Calculated properties

We ran r2SCAN+rVV10 on Nb2WMo2O14 in No. 15 and found that its magnetic moment per atom is 0.0 μ_B/atom.